First-principles data

Cs2Li3GaO4 in #72, ion: Li, by: vacancy, directions: 1 / r²SCAN (on a learned potential's structures, which DFT didn't relax again where its forces were small, with any size correction from that potential's own relaxations) / Li vacancy migration barrier along the lowest-energy path: 0.30 eV